DFT results

r2SCAN+rVV10//rev-vdW-DF2 run on the reaction NH3* + I* → NH2* + HI* on Mo(321) precovered with 6.3 I per nm², 1.11 nm² cell (remark: the same calculation in rev-vdW-DF2 missed its lab check on clean surfaces' barriers; an adsorbed state may be short-lived) finished: reverse activation energy relative to the separately adsorbed products = 0.80 eV
RPBE//rev-vdW-DF2 run on N2O* → N2* + O* on Ir(111) at a MeCp precoverage of 1.9 nm⁻², 1.61 nm² surface supercell finished: reverse activation energy relative to the separately adsorbed products = 2.02 eV, TS energy vs. gas-phase reactant = 0.17 eV
RPBE//rev-vdW-DF2 run on SiH2Cl2(ad) → SiH2Cl(ad) + Cl(ad) on Co/Si-terminated CoSi(100) precovered with PF3 at 4.3 × 10¹⁴ cm⁻², 1.17 nm² surface supercell (remark: the barrier may be too low, as DFT didn't follow the whole path) finished: reverse activation energy relative to the separately adsorbed products = 1.29 eV, TS energy vs. gas-phase reactant = 1.61 eV, difference in gas-referenced transition-state energy between the covered and clean surfaces (covered − clean) = 1.95 eV